{"formula": "ZrTa2N4", "sg": "Cmcm", "case": "As substituting for N (next to 4 Ta), 4.17% As", "xc": "HSE", "remark": "doubtful: the cells may differ in a second way, such as a distortion that only some of them made, so their differences needn't come from the stated change", "density of states within about 0.4 eV of the Fermi energy [states/eV per atom]": 0.110}
{"formula": "Mg₃Co₄Si₄", "sg": "I4̄3m", "xc": "HSE", "density of states within about 0.4 eV of the Fermi energy [states/eV per atom]": 0.293}
{"formula": "PtCoMn4", "sg": "P21/m", "xc": "HSE", "density of states within about 0.4 eV of the Fermi energy [states/eV per atom]": 0.323, "spin polarisation of the electronic states near the Fermi level [%]": -21.08, "highest spin moment of any atom [Bohr magnetons]": 4.247}
{"formula": "Zr6NO", "sg": "P-31c", "case": "neutral O vacancy, 32-atom cell", "xc": "HSE", "density of states within about 0.4 eV of the Fermi energy [states/eV per atom]": 0.472}
{"formula": "Pd₂Te₃", "sg": "P3̄m1", "case": "Teᵢ⁰, 30-atom cell", "xc": "TM", "density of states within about 0.4 eV of the Fermi energy [states/eV per atom]": 0.538}
{"formula": "Ti₅Pd", "sg": "Cmmm", "case": "W_Ti (site 2 of 3), 1 in 20", "xc": "r2SCAN+SOC", "density of states within about 0.4 eV of the Fermi energy [states/eV per atom]": 1.269}
{"formula": "MgY₂Sc", "sg": "P4mm", "xc": "OFR2", "density of states within about 0.4 eV of the Fermi energy [states/eV per atom]": 1.426}
{"formula": "Sr₃PtPd₈", "sg": "C2/m", "case": "Pt_Pd⁰ (6-fold site), 36-atom cell", "xc": "HSE", "density of states within about 0.4 eV of the Fermi energy [states/eV per atom]": 0.472}